First-principles data

Within scalar-relativistic CCSD(T), a neutral Ni atom interacting with a neutral Nb atom in vacuum (vs. Ecm, classical scattering on the repulsive part of V(r), lowest state found) (remark: not checked against measurements; less sure, as one determinant describes the pair poorly) is found to have a transport cross section at 100 eV of 3.66 Å², a transport cross section at 300 eV of 2.37 Å², a transport cross section at 1000 eV of 1.36 Å² and a transport cross section at 3000 eV of 0.730 Å². few-layer MoSe2 (N = 4, stacking order AbA BcB CbC BcB) (site order: bottom to top, uppercase = anion) was studied in HSE06 on r2SCAN+rVV10 geometries (remark: not checked against measurements), where its theoretical bandgap equals 1.54 eV. Within HSE, an Os-on-Si substitution (Os_Si) in alpha-quartz silicon dioxide (P3_221) (ground-state configuration in each charge state) (remark: the spin is unsure; not checked against measurements) is found to have a change in defect formation energy at -1.5% volumetric strain under hydrostatic deformation, charge state 0 of 28 meV, a change in defect formation energy at +1.5% volumetric strain under hydrostatic deformation, charge state 0 of -23 meV, a change in defect formation energy at -2% biaxial strain in the (001) plane for charge state 0 of 10 meV, a change in defect formation energy at +2% biaxial strain in the (001) plane for charge state 0 of 1 meV, a formation energy at -1% strain under [100] uniaxial stress relative to the unstrained crystal, charge state 0, energetically most favourable orientation of -27 meV and a formation energy at +1% strain under [100] uniaxial stress relative to the unstrained crystal, charge state 0, energetically most favourable orientation of -18 meV. HfNiGe (Pnma) (r2SCAN structure, axes b < a < c) was studied in LAK + Boltzmann transport with a constant mean free path (remark: not checked against measurements), where its transverse orbital magnetoresistance Δρ/ρ at Bλ = 100 T nm (averaged over three axes) equals 3.9 %, its transverse orbital magnetoresistance Δρ/ρ at Bλ = 1000 T nm (averaged over three axes) equals 130 %, its longitudinal orbital magnetoresistance Δρ/ρ at Bℓ = 100 T nm, averaged over three axes equals 0.96 % and its longitudinal orbital magnetoresistance Δρ/ρ at Bℓ = 1000 T nm, averaged over three axes equals 12 %. Within PBEsol on r2SCAN geometries, the intrinsic stacking fault on (111) in Ag (Fm-3m) (under 3% tensile strain along the plane's normal, counting the work against that constant stress) (remark: not checked against measurements) is found to have a fault energy per unit area of 17.0 mJ/m². Within r2SCAN + Boltzmann transport with a constant mean free path, NaZnSb (P4/nmm) (r2SCAN structure) (remark: this method missed its lab check; it has a gap, or nearly one, in some functional, so may be no metal; so anisotropic that a polycrystal's value can lie far from the mean) is found to have a Hall carrier density at 295 K from the absolute value of the average Hall coefficient of 0.0317 ×10²² cm⁻³ and a Hall mobility per nm of mean free path at 295 K of 13.4 cm² V⁻¹ s⁻¹. Within r2SCAN+rVV10, single Co adatom on a free-standing pristine 1H-MoSe2 monolayer (at its adsorption site) (remark: this method missed its lab check) is found to have a perpendicular distance from the mid-plane of the sheet of 2.58 Å. Within RPBE, aluminum cluster (n = 4) on a bare TiN(111) substrate with an titanium-terminated surface (lowest-lying isomer found, unreacted with the support) (remark: the same calculation in r2SCAN+rVV10 missed its lab check; a larger cell may hold a lower, longer shape; the slab's magnetism may be an artefact) is found to have an energy per metal atom referenced to the bulk phase of the metal of -0.47 eV, a cluster binding energy per atom with respect to atoms in vacuum (> 0 if bound) of 3.63 eV and a dissociation energy into adsorbed 2-atom and 2-atom clusters of 0.92 eV. MoCl5 adsorbed on a full inhibitor layer of benzotriazole (bound by benzotriazole + OH* → C6H4N3* + H2O; 3.6 per nm²) on amorphous Al2O3 film surface with an areal OH density of 7.2/nm² (1.11 nm² supercell, gas pressure 10 Pa) was studied in transition-state theory on rev-vdW-DF2//r2SCAN+rVV10 (remark: not checked against measurements; one patch of a glass that a learned potential made; the slab has a lower form; with estimated vibrations), where its log10 of the fractional coverage of physisorbed or chemisorbed intact molecules in equilibrium with the gas at 400 °C, not counting reactions equals -8.8. Within PBE0-D3(BJ) on r2SCAN+rVV10 geometries, the reaction Si-Si + H2O → Si-OH + H-Si of one molecule with one Si-Si bond in non-crystalline SiOₓ of composition x = 1.5 (Si44O66 cell) (cleaving one typical 2.33 Å bond, attacked Si center with 3 O and 1 Si ligands, leaving Si with 1 O and 3 Si, angles to the bond at the leaving atom 104°, 108° and 114°) (remark: the glass is a bond-switching model) is found to have a theoretical electronic gap of the cell at k = 0 before the gas molecule enters of 4.65 eV, a theoretical band gap Eg of the simulation cell (Γ point, pre-reactive complex) of 4.65 eV and a theoretical product-state energy gap of the cell at the Gamma point of 4.70 eV. Within r2SCAN + spin-orbit coupling + Boltzmann transport with a constant mean free path, orthorhombic CoW3B3 (Cmcm) (r2SCAN-optimized geometry with lattice parameters a < b < c) (remark: the same calculation in r2SCAN missed its lab check; the mean Hall coefficient's sign depends on the scattering that is assumed) is found to have an ordinary Hall coefficient R0 at 295 K in a weak field parallel to a (negative for electron-like carriers) of 6.12 ×10⁻¹⁰ m³/C, an initial slope dρ_H/dB of the ordinary Hall resistivity for B ∥ b at 295 K (negative if electron-like) of 3.07 ×10⁻¹⁰ m³/C, a low-field ordinary RH (295 K, H ∥ c) of 1.92 ×10⁻¹⁰ m³/C and an ordinary Hall coefficient R0 in the weak-field limit at 295 K, averaged over directions (negative for electron-like carriers) of 3.71 ×10⁻¹⁰ m³/C. Within r2SCAN+rVV10, the 180° polarization domain wall on (31-40) in wurtzite-structure ZnO (IDB*-type boundary kinked every 3½ cells, advancing by displacement of its kinks, biaxially strained by +1% in the plane normal to the polar axis) (remark: not checked against measurements; small changes of the gap are unreliable) is found to have a theoretical bandgap (of a single domain, on the supercell's k-mesh) of 1.22 eV, a theoretical bandgap (with the walls, on the supercell's k-mesh) of 1.22 eV, a ΔEv (relative to single domain) of 0.03 eV and a conduction-band edge shift relative to a single domain of 0.02 eV.